DFT results

With transition-state theory on rev-vdW-DF2//r²SCAN+rVV10, we obtain for MoOCl4 adsorbed on amorphous Al2O3 with a surface F density of 7.2 nm⁻² (surface cell area 1.11 nm², p = 10 Pa) (remark: not checked against measurements; includes a rearrangement of the surface; one patch of a glass that a learned potential made; the slab has a lower form) a log10 of the equilibrium fractional coverage by the intact molecule, ignoring reactions (250 °C) of -3.8.
With transition-state theory on optB88-vdW//r²SCAN+rVV10, we obtain for (cyclopentadienyl)tris(dimethylamido)hafnium adsorbed on a full inhibitor layer of pyrrole (bound by pyrrole → C4H4N* + ½ H2; 4.0 per nm²), less one molecule per cell, on bare Cu(111) (1.48 nm² cell, gas at 10 Pa) (remark: not checked against measurements; with estimated vibrations) a log10 of the equilibrium fractional coverage by the intact molecule, ignoring reactions (250 °C) of -3.6.
Calculations on (2,4-dimethylpentadienyl)(ethylcyclopentadienyl)ruthenium adsorbed on a full inhibitor layer of (dimethylamino)trimethylsilane (bound by SiMe3(NMe2) → SiC5H14N* + ½ H2; 1.9 per nm²) on clean Ru(0001) (surface cell area 1.57 nm², p = 10 Pa) with transition-state theory on r²SCAN+rVV10 (remark: not checked against measurements; with estimated vibrations) yield a log10 of the equilibrium fractional coverage by the intact molecule, ignoring reactions (250 °C) of -9.1.
Calculations on MoO2Cl2 adsorbed on a full inhibitor layer of butyltrihydroxysilane (bound by Si(nBu)(OH)3 → SiC4H11O3* + ½ H2; 5.6 per nm²) on bare TiN(100) (1.78 nm² cell, gas at 10 Pa) with transition-state theory on optB88-vdW//r²SCAN+rVV10 (remark: not checked against measurements; with estimated vibrations) yield a log10 of the equilibrium fractional coverage by the intact molecule, ignoring reactions (400 °C) of -9.9.
Calculations on (cyclopentadienyl)tris(dimethylamido)hafnium adsorbed on a full inhibitor layer of aniline (bound by aniline → C6H6N* + ½ H2; 2.0 per nm²) on clean W(110) (surface cell area 1.48 nm², p = 10 Pa) with transition-state theory on rev-vdW-DF2//r²SCAN+rVV10 (remark: not checked against measurements; its electronic state is in doubt; with estimated vibrations) yield a log10 of the equilibrium fractional coverage by the intact molecule, ignoring reactions (250 °C) of -7.0.
Calculations on bis(ethylbenzene)molybdenum adsorbed on a full inhibitor layer of butylphosphonic acid (bound by BuPO3H2 + OH* → PC4H10O3* + H2O; 3.4 per nm²), less one molecule per cell, on OH-terminated amorphous SiO2 (4.1 OH nm⁻²) (surface cell area 1.45 nm², p = 10 Pa) with transition-state theory on rev-vdW-DF2//r²SCAN+rVV10 (remark: not checked against measurements; a better pose may have been missed; one patch of a glass that a learned potential made; the slab has a lower form; with estimated vibrations) yield a log10 of the equilibrium fractional coverage by the intact molecule, ignoring reactions (250 °C) of -7.4.
With transition-state theory on ωB97M-V//r²SCAN+rVV10, we obtain for bis(cyclopentadienyl)ruthenium adsorbed on a full inhibitor layer of acetic acid (bound by AcOH + NH2* → C2H3O2* + NH3; 4.3 per nm²), less one molecule per cell, on amorphous Si3N4 with 4.3 NH2 and 4.3 NH per 100 Å² of surface (surface cell area 1.16 nm², p = 10 Pa) (remark: not checked against measurements; one patch of a glass that a learned potential made; the slab has a lower form; with estimated vibrations) a log10 of the equilibrium fractional coverage by the intact molecule, ignoring reactions (250 °C) of -3.7.
With transition-state theory on rev-vdW-DF2//r²SCAN+rVV10, we obtain for HfCl4 adsorbed on a full inhibitor layer of butylphosphonic acid (bound by BuPO3H2 + OH* → PC4H10O3* + H2O; 4.7 per nm²) on OH-terminated amorphous Ta2O5 (4.7 OH nm⁻²) (surface cell area 1.27 nm², p = 10 Pa) (remark: not checked against measurements; one patch of a glass that a learned potential made; the slab has a lower form; with estimated vibrations) a log10 of the equilibrium fractional coverage by the intact molecule, ignoring reactions (250 °C) of -9.3.
With transition-state theory on optB88-vdW//r²SCAN+rVV10, we obtain for bis(ethylcyclopentadienyl)ruthenium adsorbed on a full inhibitor layer of butanal (bound by butanal → C4H7O* + ½ H2; 5.9 per nm²), less one molecule per cell, on clean Mo(110) (surface cell area 1.54 nm², p = 10 Pa) (remark: not checked against measurements; with estimated vibrations) a log10 of the equilibrium fractional coverage by the intact molecule, ignoring reactions (250 °C) of -6.5.
With transition-state theory on optB88-vdW//r²SCAN+rVV10, we obtain for tetrakis(dimethylamido)hafnium adsorbed on a full inhibitor layer of pivalic acid (bound by tBuCOOH + OH* → C5H9O2* + H2O; 3.3 per nm²) on OH-terminated amorphous HfO2 (6.7 OH nm⁻²) (surface cell area 1.19 nm², p = 10 Pa) (remark: not checked against measurements; one patch of a glass that a learned potential made; with estimated vibrations) a log10 of the equilibrium fractional coverage by the intact molecule, ignoring reactions (250 °C) of -7.7.
With transition-state theory on r²SCAN+rVV10, we obtain for MoCl5 adsorbed on a full inhibitor layer of aniline (bound by aniline → C6H6N* + ½ H2; 2.0 per nm²), less one molecule per cell, on clean Co(0001) (surface cell area 1.47 nm², p = 10 Pa) (remark: not checked against measurements; with estimated vibrations) a log10 of the equilibrium fractional coverage by the intact molecule, ignoring reactions (400 °C) of 0.0.
With transition-state theory on ωB97M-V//r²SCAN+rVV10, we obtain for RuO4 adsorbed on OH-terminated amorphous TiO2 (4.1 OH nm⁻²) (surface cell area 1.46 nm², p = 10 Pa) (remark: not checked against measurements; one patch of a glass that a learned potential made) a log10 of the equilibrium fractional coverage by the intact molecule, ignoring reactions (250 °C) of -7.3.